Al3Ta (tantalum trialuminide) in I4/mmm, no. 139, Cl substituting for Al in an off-center position, the 4d Al site, D022 structure by LAK + defect scattering theory (remark: not checked against measurements; only the initial slope, as a whole at.% may add far less; spin-orbit coupling would change it) → residual resistivity in the dilute limit (averaged over directions) 172 μΩ cm per at.%
In-Zn-O in the amorphous phase (In:Zn at. ratio 2:1), In atom (bonded to 6 O at 2.12 to 2.37 Å), quenched sample no. 2, free of defects by r2SCAN meta-GGA (remark: such values missed their lab check, which had only other elements; a learned potential made the glass) → quadrupole coupling C_Q of ¹¹⁵In 243 MHz, field-gradient asymmetry η 0.55
Ga(CH3)3 + SiHCl3 → Ga(SiCl3)(CH3)2 + CH4 (silylation, gas phase) by ωB97M-V//ωB97X-D3(BJ) (remark: not checked against measurements) → reaction enthalpy at 298 K -35.3 kJ/mol, Gibbs energy of reaction at 100 °C and 1 bar -30.7 kJ/mol, Gibbs energy of reaction at 200 °C and 1 bar -28.6 kJ/mol, Gibbs energy of reaction at 300 °C and 1 bar -26.3 kJ/mol, Gibbs energy of reaction at 400 °C and 1 bar -23.8 kJ/mol
amorphous TiO2 with 4.1 OH per 100 Å² of surface, reaction O-H* + Mo(NtBu)2(NMe2)2 → O-Mo(NtBu)(NHtBu)(NMe2)2* (Mo(NtBu)2(NMe2)2 = bis(tert-butylimido)bis(dimethylamido)molybdenum), supercell area of 1.46 nm² by r2SCAN+rVV10 (remark: not checked against measurements; one patch of a glass that a learned potential made) → reaction energy (from the separated reactants to the adsorbed products) -2.39 eV
amorphous InGaZnO4 of low density (5.24 g/cm³), O atom (bonded to 1 In, 1 Ga and 1 Zn; 3.72 Å from the defect) at an O vacancy (charge 0; the missing O was bonded to 1 Ga and 2 Zn; nearest metals Ga at 1.6 Å, Zn at 1.7 Å, Zn at 2.1 Å, Zn at 2.9 Å and Ga at 3.0 Å) by LAK on r2SCAN geometries (remark: such values missed their lab check; a learned potential made the glass; includes a lasting rearrangement of the glass) → quadrupole coupling C_Q of ¹⁷O 4.60 MHz
bare α-quartz SiO2(0001), closed by siloxane bridges, band of the symmetric C-H stretch of CH3 bonded to N (the lower in wavenumber of 2 such; 2 modes per cell) at the reacting site after the step Hf(NEtMe)4 → Hf(NEtMe)3* + NEtMe*, simulation cell of 1.4 nm² by r2SCAN+rVV10 (remark: the product may have lower forms) → mean length of the stretching bonds 1.101 Å, Cartesian force constant between the bond's two atoms (along the bond) 27.4 eV/Å²
Ge(100)-(2×1):H with one H per dimer atom, etch step (*Ge)2(*GeH)GeF + HF(g) + NH3(g) → (*Ge)(*GeH)GeF2 + *GeH + NH3(g) (HF breaking the Ge-Ge back bond, with NH3 as the proton's relay), in-plane cell area of 1.28 nm² by rev-vdW-DF2//r2SCAN+rVV10 (remark: r2SCAN+rVV10 missed its lab check on barriers; a higher saddle may lie on the way; the saddle covers only a later part of the step; the saddle covers only part of the step) → reverse barrier (from the adsorbed products) 0.49 eV
gas-phase reaction CH3C(CH3)NC(CH3)O → CH3C(CH3)NCO + CH3 by optB88-vdW//PBE0-D3(BJ) → reaction enthalpy at 298 K 282.5 kJ/mol
CsCl-type RuAl(110) with an ordered adlayer of one O atom per primitive surface cell, primitive surface cell by PBEsol + Boltzmann transport (remark: the same calculation in r2SCAN missed its lab check on pure metals; the layer's order was imposed; the layer has no moiré or disorder to scatter from) → diffuseness 1 - p of electron scattering (share of drift momentum lost, 0 if specular) 0.478, added resistivity times thickness per surface of a thick film (averaged over current directions) 5.20 μΩ cm nm, added resistivity times thickness per surface of a thick film (current along [001]) 0.57 μΩ cm nm, added resistivity times thickness per surface of a thick film (current along [1-10]) 9.83 μΩ cm nm
gas-phase reaction HF + cyclo[OSiH2OSiH2OSiH2OSiH2] → HOSiH2OSiH2OSiH2OSiH2F, second reactant: a molecular model of a siloxane ring of four Si; surface modeled: silica by transition-state theory with Eckart tunneling on CCSD(T)//ωB97X-D3(BJ) (remark: not checked against measurements) → log10 of the rate constant in cm³ molecule⁻¹ s⁻¹ (100 °C, high-pressure limit) -24.5, log10 of the rate constant in cm³ molecule⁻¹ s⁻¹ (200 °C, high-pressure limit) -22.0, log10 of the rate constant in cm³ molecule⁻¹ s⁻¹ (300 °C, high-pressure limit) -20.4, log10 of the rate constant in cm³ molecule⁻¹ s⁻¹ (400 °C, high-pressure limit) -19.3
gas-phase dissociation InMe(OH2) → In(OH2) + CH3 by r2SCAN-D4//ωB97X-D3(BJ) (remark: not checked against measurements) → bond dissociation energy at 0 K 2.12 eV
polar orthorhombic (Pca21) ZrO2 with In on 12.5% of the cation sites and compensating vacancies on 3.12% of the O sites, stress-free, one quasi-random Zr28In4O62 cell by r2SCAN+rVV10 (remark: not checked against measurements) → lattice constant a 5.265 Å, lattice constant b 5.081 Å, lattice constant c 5.107 Å